At the GGA-PBEsol level, the zinc-blende boron phosphide (110) surface (film thickness 20.9 Å) shows a conduction band minimum below the vacuum level of 5.21 eV.

In the lab, ZnS (cubic, F-43m) shows an electron affinity of 3.9 eV (298 K). According to GGA-PBEsol, the 9R-zinc sulfide (11-20) surface (film thickness 3.8 Å) has a conduction band minimum below the vacuum level of 3.15 eV.